Simulation summary

compound; symmetry; theory; result; expt.
monoclinic Br2 H2 Si1; #11; r²SCAN+D4; net magnetization 0.0 μB per atom; -
rhombohedral C1 Ni1 O3; #167; B3LYP; "calculated smallest direct gap 5.19 eV; calculated density 4.25 g cm⁻³"; density = 4.39 g/cm³ (anhydrous)